Task: estimate the rev-vdW-DF2 result for an ordered monolayer of the thiol C11H25NS (R-SH → RS* + ½ H2, R = 11-aminoundecyl) on bare (100)-oriented copper surface (coverage 3.94 molecules nm⁻², 1 per surface cell) (remark: this kind of calculation missed its lab check; without the metal adatoms that real thiolates bind).
Answer: height of the monolayer's topmost atom above that of the uncoated surface, excluding hydrogen atoms 11.9 Å

Q: What does transition-state theory on r2SCAN+rVV10 give for the ligand transfer F* + MoO2Cl2 → Cl* + MoO2FCl, which hands Cl to a top La atom (originally bonded to 9 F) on (0001)-oriented LaF<sub>3</sub> surface (1.33 nm² supercell) (remark: this method missed its lab check on barriers; a higher saddle may lie on the way; a lower path may exist; the products lie above the transition state)?
A: The log10 of the rate coefficient in s⁻¹ for crossing the activation barrier from the adsorbed state, 150 °C is 10.0, the log10 of the rate coefficient in s⁻¹ for crossing the activation barrier from the adsorbed state, 250 °C is 10.4 and the log10 of the rate coefficient in s⁻¹ for crossing the activation barrier from the adsorbed state, 350 °C is 10.8.

Task: estimate the transition-state theory on HSE06-D3(BJ)//r2SCAN+rVV10 with a ωB97M-V cluster correction result for the etch step (*Ge)2(*GeH)Ge(OH) + H2O(g) → (*Ge)2Ge(OH)2 + *GeH2 (H2O breaking the Ge-Ge dimer bond) on Ge(100)-(2×1), with one H on each dimer atom (1.28 nm² cell) (remark: r2SCAN+rVV10 missed its lab check on barriers).
Answer: log₁₀ of the barrier-crossing rate (s⁻¹ per free site) from the gas phase at 25 °C and 1 Torr -13.1, log₁₀ of the barrier-crossing rate (s⁻¹ per free site) from the gas phase at 250 °C and 1 Torr -6.5, log₁₀ of the barrier-crossing rate (s⁻¹ per free site) from the gas phase at 600 °C and 1 Torr -2.9, log₁₀[k(25 °C)/s⁻¹] for reaction from the adsorbed complex -10.2, log₁₀[k(250 °C)/s⁻¹] for reaction from the adsorbed complex -0.8 and log₁₀[k(600 °C)/s⁻¹] for reaction from the adsorbed complex 4.2

Task: estimate the r²SCAN result for interstitial hydrogen in amorphous indium silicon zinc oxide (In:Si:Zn = 3:1:2) (q = -1, H–Zn = 1.59 Å, H–In = 1.91 Å, nearest O at 2.51 Å from H) (remark: a learned potential made the glass; this method's wavenumbers just missed their lab check).
Answer: maximum harmonic vibrational wavenumber of H 1748 cm⁻¹ and q<sub>Bader</sub>(H) -0.41 e

Task: estimate the PBEsol + Kubo-Greenwood result for amorphous Mo<sub>54</sub>Si<sub>36</sub>N<sub>10</sub> (a-Mo<sub>54</sub>Si<sub>36</sub>N<sub>10</sub>) (quenched from the liquid, stationary atoms) (remark: the same calculation in r2SCAN missed its lab check on glasses; quenched so fast that a real film may be bonded otherwise; a learned potential made the glass).
Answer: residual resistivity ρ<sub>0</sub> 176 μΩ-cm

Task: estimate the DD-r2SCAN result for a vacancy–S defect pair (Va<sub>Ga</sub>–S<sub>O</sub>) in beta-Ga<sub>2</sub>O<sub>3</sub> (Ga site with 4 O neighbours at a mean 1.84 Å and O site with 3 Ga neighbours at a mean 1.91 Å, magnetic moment 0 μ_B at q = -1 and 1 μ_B at q = -2, metastable configuration at q = -1) (remark: the same atoms are lower as another defect; a lower electronic state was found; one charge is never the lowest (negative U); one vibration describes it poorly; from an extrapolated curve; such barriers missed their lab check, and real ones can be far lower).
Answer: activation barrier for capture of an electron at charge -1, Marcus model 0.03 eV

Task: estimate the r²SCAN result for Hf<sub>0.5</sub>Zr<sub>0.5</sub>O<sub>2</sub> (polar orthorhombic, No. 29) doped with Gd on 12.5% of cation sites and F on 6.25% of anion sites (mechanically free, single Hf<sub>14</sub>Zr<sub>14</sub>Gd<sub>4</sub>O<sub>60</sub>F<sub>4</sub> SQS, monodomain, long axis as 1, polarization as 3, sign of P taken from the fluorite reference) (remark: not checked against measurements).
Answer: elastic stiffness C<sub>11</sub> 345 GPa, elastic stiffness C<sub>22</sub> 372 GPa, elastic stiffness C<sub>33</sub> 365 GPa, elastic stiffness C<sub>23</sub> 129 GPa, elastic stiffness C<sub>13</sub> 108 GPa and elastic stiffness C<sub>12</sub> 138 GPa

Task: estimate the r²SCAN result for a Ga atom (bonded to 4 O; 2.25 Å from the defect) at an O vacancy (charge +2; the missing O was bonded to 3 Ga; nearest metals Ga at 1.8 Å, Ga at 1.8 Å, Ga at 2.3 Å, Zn at 3.3 Å and Zn at 3.4 Å) in Ga-Zn-O in the amorphous phase (Ga:Zn at. ratio 1:1) (remark: such values missed their lab check; a learned potential made the glass; includes a lasting rearrangement of the glass).
Answer: quadrupole interaction constant C_Q of the ⁷¹Ga nucleus 15.2 MHz and η<sub>Q</sub> 0.60

Q: What does rev-vdW-DF2 give for the reaction Mo(N(CH3)2)2* → Mo(N(CH3)2)* + N(CH3)2* on Mo/Si-terminated tetragonal MoSi2(110)?
A: The breaking Mo-N bond distance at the TS is 3.18 Å, the rigid-slab imaginary frequency at the first-order saddle point, given as a positive number is 54 cm⁻¹, the transition-state net Bader charge of the adsorbate is -0.76 e and the zero-point energy correction to the forward activation energy is -0.02 eV.

Task: estimate the r²SCAN result for a Zn atom (bonded to 4 O at 1.94 to 2.06 Å) (the lower in coupling of 2 such) in Ga-Zn-O in the amorphous phase (Ga:Zn at. ratio 1:5) (quenched, defect-free, sample ID 4) (remark: such values missed their lab check; a learned potential made the glass; the sign means little, as η is near 1).
Answer: ⁶⁷Zn C_Q -17.1 MHz and η<sub>Q</sub> 0.91

Task: estimate the optB88-vdW//rev-vdW-DF2 result for the decomposition of CH<sub>3</sub>C(O)CHCCH<sub>2</sub>* to CH<sub>3</sub>C(O)CHCCH* and H* on the Sc/Si-terminated (010) surface of ScSi indexed with c < a < b (remark: the same calculation in rev-vdW-DF2 missed its lab check).
Answer: E<sub>a</sub> from the adsorbed reactant 0.93 eV and E<sub>a</sub>,app (from the gas-phase reactant) -2.92 eV

Task: estimate the r2SCAN on HSE06 geometries result for Fe on Ga's site next to Li on Ga's site in wurtzite GaN [P63mc] (charge -2, spin 5/2, about Cs symmetry, nucleus: Ga with 4 N at 1.93 to 1.96 Å, 3.18 Å from the atom with the most spin, mean of 2 alike).
Answer: ⁶⁹Ga quadrupolar coupling constant C<sub>Q</sub> -6.33 MHz and spin density integrated over the atom's Voronoi cell 0.009 electrons

Q: What does r2SCAN+rVV10 give for Sc-substituted polar orthorhombic HfO<sub>2</sub> with Sc on 12.5% of cation sites and 3.12% of the O sites vacant to compensate it (on a (111) polar-phase template at +2% epitaxial strain, in its own energetically favored orientation, one Hf<sub>28</sub>Sc<sub>4</sub>O<sub>62</sub> quasirandom configuration) (remark: not checked against measurements)?
A: The relative energy with respect to the ferroelectric Pca2_1 film is 0.0 meV per formula unit.

Q: What does transition-state theory on r2SCAN+rVV10 give for the reaction Hf-O + H2 → Hf-H + H-O of one molecule with one Hf-O bond in HfAl<sub>2</sub>O<sub>5</sub> (amorphous) (for one 1.93 Å Hf–O bond chosen for its low-energy transition state, attacked Hf coordinated by 7 O, leaving O by 2 Hf, Hf–O–Hf angle 150°) (remark: not checked against measurements; a learned potential made the glass; may be several orders of magnitude too high; the search is unsure in glasses with a metal; rough, as the saddle's unstable mode wasn't resolved; the attacked bond doesn't fully break; no tunnelling or back reaction)?
A: The lg k at 25 °C (rate constant k in s⁻¹, reactant molecule already beside the bond) is -1.6 and the reaction rate per bond at 25 °C in equilibrium with a gas reservoir at 1 bar (log10 of the value in s⁻¹) is -18.9.

Task: estimate the r²SCAN result for an O atom (bonded to 1 In, 1 Ga and 2 Zn; 3.32 Å from the defect) at an O vacancy holding one H (charge -1; as H on metal; the missing O was bonded to 2 In and 2 Zn; nearest metals In at 2.0 Å, Zn at 2.0 Å, In at 2.1 Å, Zn at 2.3 Å and Ga at 3.4 Å) in amorphous In-Ga-Zn oxide (In:Ga:Zn = 2:1:2) (remark: not checked against measurements; a learned potential made the glass; it may ionize in a larger cell; metals trap two of the electrons, and in HSE06 such forms are almost never as stable as charge +1; without the cell's charged background, about 0.2 eV higher per unit of positive charge; with the core hole its sign may differ).
Answer: initial-state O 1s core-level shift (CLS) from the mean O binding energy in the defect-free film 0.20 eV and O 1s binding energy shift in the initial-state approximation, relative to the same atom without the defect 0.06 eV

Q: What does HSE give for a Cr atom occupying a B lattice site in cubic BAs [F-43m] (lowest formation energy configuration for each q) (remark: not checked against measurements)?
A: The lowest principal elastic dipole moment at charge 0 (positive sign: defect expands the lattice) is 9.7 eV, the intermediate eigenvalue of the elastic dipole tensor in charge state 0 (positive for lattice expansion) is 10.8 eV and the maximum eigenvalue of the elastic dipole tensor P<sub>ij</sub> for q = 0 (positive = expansive) is 23.3 eV.

Task: estimate the RPBE//rev-vdW-DF2 result for the elementary step CH<sub>3</sub>CH<sub>2</sub>I(ad) → C<sub>2</sub>H<sub>5</sub>(ad) + I(ad) on acac-modified Ru(0001) (ligand density 2.5 nm⁻²) (1.59 nm² cell, acac: acetylacetonate) (remark: the clean surface's cell may differ in width).
Answer: transition-state energy relative to that on the clean surface, both referenced to the gas phase 1.60 eV

Task: estimate the HSE06 ΔSCF on HSE06+D3(BJ) geometries result for a Se atom (bonded to 3 W at 2.49 to 2.50 Å; 3.5 Å from the defect's centre; 1.4 Å into the monolayer WSe2 from the other interface) at a Se vacancy (charge 0; 1.6 Å into the monolayer WSe2 from the interface) in a stack of amorphous HfO2 on monolayer WSe2 (remark: atoms' shifts narrowly missed their lab check; one small model of the interface).
Answer: ΔE<sub>B</sub>(Se 3d) relative to the same atom in the defect-free system -0.09 eV

Q: What does rev-vdW-DF2 give for Mo(111) with one Mo atom 5.2 Å below the surface replaced by Ag (remark: this method missed its lab check on pure metals)?
A: The substitution energy of Ag for Mo relative to bulk Ag and bulk Mo is 2.16 eV.

Q: What does rev-vdW-DF2 give for N absorbed interstitially just beneath the Ti<sub>5</sub>Si<sub>3</sub>(0001) surface with Si/Ti termination (2.1 N/nm², most stable site at depth ≤ 2.15 Å)?
A: The N height above the topmost atoms of the clean surface is -1.35 Å, the nearest-neighbor N–Ti distance is 2.07 Å and the Bader charge of the nitrogen atom is -1.73 e.

Q: What does ωB97M-V//r2SCAN+rVV10 give for the reaction OH* + HCOOH → O2CH* + H2O (surface group's replacement) on hexagonal La<sub>2</sub>O<sub>3</sub>(0001) hydroxylated to 10.0 OH/nm² (1.20 nm² supercell) (remark: not checked against measurements; no saddle was found; the product isn't quite the equation's)?
A: The maximum uphill energy along the full pathway through desorption, from any state to any later one is 0.26 eV.

Task: estimate the rev-vdW-DF2 result for carbon at the coherent interface between copper (111) and bilayer hexagonal BN (Γ = 1/0.66 atoms/nm², 1:1 interface supercell, twisted by 0°, BN lattice strained 0.7% and 0.7%) (remark: the same calculation in r2SCAN missed its lab check; an idealized interface, with no sites tried inside the BN; includes a transfer of charge that parted faces wouldn't have).
Answer: free-surface minus interface segregation energy per solute atom (Rice-Wang, negative = embrittling), with the solute on the BN fracture surface 4.22 eV

Q: What does r2SCAN+rVV10 give for a free-standing (111) film of 6 cation layers cut from monoclinic (P21/c) Hf0.5Zr0.5O2 (Hf and Zr in alternate planes, bare, doped with 2 Gd for Hf and 1 O vacancy per 49 Å² cell, dopants in the second cation layer) (remark: not checked against measurements)?
A: The mean change on doping in the bond vectors of cation layer 1, counted from the face near the dopants is 0.44 Å, the mean change on doping in the bond vectors of cation layer 2, counted from the face near the dopants is 0.40 Å, the mean change on doping in the bond vectors of cation layer 3, counted from the face near the dopants is 0.18 Å, the mean change on doping in the bond vectors of cation layer 4, counted from the face near the dopants is 0.09 Å, the mean change on doping in the bond vectors of cation layer 5, counted from the face near the dopants is 0.04 Å and the mean change on doping in the bond vectors of cation layer 6, counted from the face near the dopants is 0.02 Å.

Task: estimate the ωB97M-V//ωB97X-D3(BJ) result for the gas-phase ion-pair formation e⁻ + SeH(OSiMe3) → SeH⁻ + OSiMe3⁺ (rearranged) + e⁻ (remark: not checked against measurements).
Answer: thermochemical reaction threshold ΔE(0 K) 6.51 eV